Computed values

- Fe3GaAl2 [Pmmm]: r²SCAN theoretical density 6.38 g/cm3, decomposition energy (negative if stable) 42 meV/atom, atomisation energy per atom 4.17 eV/atom, DOS(EF) 0.22 per eV per atom
- CuGa3P2Se2 [C2]: r²SCAN formation enthalpy -0.5 eV/atom
- PtVO4 [Cmmm]: r2SCAN+U magnetic moment 0.0 μB per atom
- MoPt2-type WPt2: r²SCAN G 149 GPa, Young's modulus E 386 GPa
- OsO2 [P4_2/mnm]: r²SCAN formation enthalpy -1.0 eV/atom; vs experiment: formation enthalpy = -70.4 kcal/mol (298 K)
- RbScS2 [R-3m]: HSE06 computed lowest direct bandgap 3.68 eV
- anti-Ruddlesden-Popper Ca4P2O: r²SCAN G 49 GPa, Young's modulus E 117 GPa
- wurtzite-derived Mg2PN3: r²SCAN bulk modulus 162 GPa